Computed values

crystal	symmetry	system	method	remark	result
As2S3	I213	-	r2SCAN+rVV10, without spin-orbit coupling, over all directions	-	effective mass of electrons 1.40 m_e
trigonal CuTe (copper monotelluride)	P-3m1	-	RPBE	on (0001)	potential of zero charge (RPBE) 0.20 V; double-layer capacitance (RPBE) 13.0 μF/cm²
trigonal BaMg2N2	P-3m1	-	r2SCAN meta-GGA	-	volume per atom 15.7 Å³ per atom
Hf2C	P42/mnm	-	r2SCAN meta-GGA	-	net magnetic moment μ 0.00 Bohr magnetons per atom
HfZrAs	I4/mmm	(112) surface, slab: large	r2SCAN meta-GGA	-	adsorption energy E_ads of H at the r2SCAN level -1.22 eV
orthorhombic NiSc3	Pnma	(0 2 1) slab, spin-restricted	r2SCAN meta-GGA	-	surface energy 1.48 J m⁻²
rhombohedral KN2O2Zr3	R3m	-	r2SCAN meta-GGA	-	formation energy -2.22 eV atom⁻¹
monoclinic Ba3CsF3N6O	C2/m	-	r2SCAN+rVV10	-	crystal density 4.29 g/cm3; formation energy with respect to competing phases 21 meV per atom; cohesion energy 4.88 eV atom⁻¹
triclinic Cd11Hg6S12Se6Sn	P1	(1 -1 0) slab	r2SCAN+rVV10	-	surface energy 0.35 J m⁻²
Hg2HfSe2	P-3m1	-	r2SCAN+rVV10	-	net magnetic moment μ 0.00 Bohr magnetons per atom
Sr5V3O13	P63/m	-	r2SCAN meta-GGA	-	rigidity modulus 32 GPa; elastic modulus (E) 84 GPa
monoclinic Br3CoSn3	P21/m	-	r2SCAN+rVV10	-	formation energy -0.27 eV atom⁻¹
tetragonal CaMg4O5	I4/m	-	r2SCAN meta-GGA	-	self-trapping energy E_ST of a hole 0.45 eV; STH level depth 1.89 eV
hexagonal As3NaSi3	P63/m	-	r2SCAN+rVV10	-	volume per atom 27.2 Å³ per atom
Si8O17	Cmm2	-	r2SCAN meta-GGA	-	volume per atom 18.0 Å³ per atom
rhombohedral Rb2S3Y2	R-3m	-	rev-vdW-DF2	-	formation energy -1.72 eV atom⁻¹